Computed values

formula  space group  case  method  remark  result
tetragonal (P42/nmc) ZrO2 with La on 3.12% of the cation sites, Al on 3.12% of the cation sites and compensating vacancies on 1.56% of the O sites  -  stress-free, one quasi-random Zr30LaAlO63 cell  r²SCAN+rVV10  not checked against measurements  B_VRH 174 GPa; shear modulus G (VRH) 65 GPa
fluorine adatom on the (110) face of RhAl with both aluminum and rhodium in the terminating layer  -  -  RPBE//rev-vdW-DF2  the same calculation in rev-vdW-DF2 missed its lab check on binding energies  harmonic Gibbs free energy of adsorption at 10 Pa and 200 °C -3.34 eV; harmonic Gibbs free energy of adsorption at 10 Pa and 300 °C -3.15 eV; harmonic Gibbs free energy of adsorption at 10 Pa and 400 °C -2.96 eV
gas-phase reaction Ti(CH2Ph)(NMe2)3 → Ti(NMe2)3 + CH2Ph  -  -  a collision-limit estimate on ωB97M-V//PBE0-D3(BJ)  not checked against measurements; unsure, as CCSD(T) disagrees  log10 of an upper bound on the high-pressure rate constant in s⁻¹ at 200 °C -5.5; log10 of an upper bound on the high-pressure rate constant in s⁻¹ at 300 °C -1.0; log10 of an upper bound on the high-pressure rate constant in s⁻¹ at 400 °C 2.1
CHOH adsorbed on Al-terminated γ-TiAl(110)  -  -  rev-vdW-DF2  some starts fell apart, so it may be short-lived  shortest C-Al distance (adsorbate C, surface Al) 2.13 Å; shortest C-Ti distance (adsorbate C, surface Ti) 2.17 Å; shortest H-Ti distance (adsorbate H, surface Ti) 1.93 Å; shortest O-Al distance (adsorbate O, surface Al) 2.02 Å; internal C-H bond length of the adsorbate 1.16 Å; internal C-O bond length of the adsorbate 1.55 Å
interstitial In in amorphous SiOCN containing 11% H  -  averaged over the lowest-energy site in each cell  r2SCAN meta-GGA  not checked against measurements; the glass is a bond-switching model  trap level E_t − E_v (+1/0) 3.06 eV
wurtzite-type GaN with indium substituted on 16.7% of the cation sites  -  (0001)-oriented film at -1% biaxial strain, single Ga40In8N48 special quasirandom structure, monodomain  r2SCAN meta-GGA  the same calculation in r2SCAN+rVV10 missed its lab check  d33,f (clamped film, out-of-plane) 1.88 pm/V
wurtzite-type Al0.75Sc0.25N with gallium substituted on 16.7% of the cation sites  -  (0001) layer biaxially strained by -2%, one Al28Sc12Ga8N48 quasirandom cell, no configurational averaging  r²SCAN+rVV10  -  crystal density 3.918 g/cm³; effective polar phonon frequency perpendicular to c 628 cm⁻¹; effective polar phonon frequency parallel to c 551 cm⁻¹
reaction Al(CH3CH(CH2)CH3)3* → Al(CH3CH(CH2)CH3)2* + CH3CH(CH2)CH3* on Al-terminated θ-CuAl2(001) precovered with 15.9 Al per nm²  -  lateral cell area: 1.83 nm²  r²SCAN+rVV10//rev-vdW-DF2  the same calculation in rev-vdW-DF2 missed its lab check on clean surfaces' barriers; the surface itself rearranges; a bond is so stretched that an adsorbate may be little more than its pieces; an adsorbed state may be short-lived; no saddle was found on the path  top of the proposed energy profile, referenced to the adsorbed reactant 0.06 eV
reaction Ru(C6H6)(chd)* → Ru(cyclo[CH2CHCHCHCHCH])(C6H6)* + H* on Al-terminated RuAl(100)  -  chd: 1,3-cyclohexadiene  rev-vdW-DF2  this method missed its lab check; the barrier may be too low, as DFT didn't follow the whole path  activation barrier relative to the adsorbed reactant 0.76 eV; TS energy vs. gas-phase reactant 0.12 eV
TiRuP  P-62m  r2SCAN structure  r2SCAN meta-GGA  -  ρλ along the a axis at constant λ 27.2 ×10⁻¹⁶ Ω m²; ρ₀λ product along c (constant mean free path approximation) 7.76 ×10⁻¹⁶ Ω m²; ρλ product (constant mean free path, from the direction-averaged conductivity) 14.8 ×10⁻¹⁶ Ω m²
amorphous SiO2 with 4.1 OH/nm²  -  full inhibitor layer of ethanol (bound by EtOH + OH* → C2H5O* + H2O), 1.45 nm² supercell, coverage of 3.4 molecules/nm²  optB88-vdW//r²SCAN+rVV10  r2SCAN+rVV10 missed its lab check on layers' densities and losses; one patch of a glass that a learned potential made; the slab has a lower form; this layer may not form  average ΔE of reaction per molecule -0.20 eV; ΔE_r of re-attaching the weakest-held molecule -0.08 eV
surface decomposition of Ru(C6H6)* to Ru* + C6H6* over Ru(10-15)  -  -  harmonic transition-state theory on r²SCAN+rVV10//rev-vdW-DF2  the same calculation in rev-vdW-DF2 missed its lab check on barriers  lg(k_fwd/s⁻¹) at 200 °C 3.7; lg(k_fwd/s⁻¹) at 300 °C 5.2; lg(k_fwd/s⁻¹) at 400 °C 6.3; log10 of the reverse rate constant in s⁻¹ at 300 °C, per site at unit coverages 6.7